Computed values

formula	case	method	remark	core-level Mo 3d5/2 binding energy (from the Fermi level, calibrated to one measured line) [eV]	core-level Mo 3d5/2 binding-energy shift (relative to the substrate's own line) [eV]	initial-state part of the Mo 3d5/2 shift (relative to the substrate's own line) [eV]	final-state (screening) part of the Mo 3d5/2 shift (relative to the substrate's own line) [eV]
Mo(110), with half a layer of O in threefold hollows (2×1)	surface Mo atom (bonded to O and 10 Mo, and to N of the adsorbate; 1.1 Å below the adsorbate-free surface's top heavy atom; Mo-O 2.03 Å, Mo-Mo 2.64 to 3.18 Å, Mo-adsorbate N 2.00 Å) beside intact adsorbed NO, coverage 0.89 per nm²	r2SCAN ΔSCF on r2SCAN+rVV10 geometries	a bond of the surface opens	228.07	0.17	0.16	0.01